Calculated properties

crystal  space group  case  functional  remark  result
ZrPd4AuZn2  #166  at 2.5 GPa  DFT (r2SCAN)  -  DOS within ~0.2 eV of E_F 0.515 states/eV per atom
Co6AgNi  #187  -  revTPSS  -  DOS within ~0.2 eV of E_F 0.701 states/eV per atom; spin polarisation near the Fermi level -60.14 %; largest local spin magnetic moment μ_spin 1.757 μB
wolfram (W)  #225  -  DFT (PBEsol)  -  DOS within ~0.2 eV of E_F 1.265 states/eV per atom; average Fermi velocity 4.869 10⁵ m/s
Sr2IrO4  I4/mmm  -  DFT (PBE)  -  DOS within ~0.2 eV of E_F 0.503 states/eV per atom
TaTi3Si4  Pmmm  +4.5% biaxial strain in the (001) plane  DFT (PBE)  -  DOS within ~0.2 eV of E_F 0.604 states/eV per atom
SrPt2BiP  #107  -  LDA (VWN)  -  DOS within ~0.2 eV of E_F 0.527 states/eV per atom
AlMo3  #166  -  optB88-vdW  -  DOS within ~0.2 eV of E_F 0.830 states/eV per atom; average Fermi velocity 4.400 10⁵ m/s
RuCuAl4  #123  -  DFT (r2SCAN)  doubtful: the k-mesh, or the interpolation on it, may be too coarse  DOS within ~0.2 eV of E_F 0.316 states/eV per atom